compound, symmetry, system, method, result
Cu₂GeHgSe₂Te₂, C2, -, HSE, calculated least direct gap 0.42 eV
BaCu₂Sb₂(110), P4/nmm, -, r²SCAN, surface energy 0.6 J/m²
stannite-type CuGaSe₄Zn₂, -, -, HSE, calculated least direct gap 1.80 eV
MoNi₈, I4/mmm, -, r²SCAN+rVV10, calculated band gap 0.0 eV
AgAs₂In₃Te₂, Fmm2, -, r²SCANh, volume 31 Å³ per atom
AlGeTe₃, R3̄, -, r²SCAN+rVV10, density 5.43 g/cm³; energy above competing phases -6 meV/atom; cohesive energy 3.36 eV/atom
CdMg₂N₂, I4/mmm, -, HSE, calculated least direct gap 0.52 eV
calcium-ferrite-type CaGa₂O₄, -, "gap: HSE06, wavelength: 589, thickness: 500", r²SCAN, calculated Kane energy of the transition across the least direct gap 2.64 eV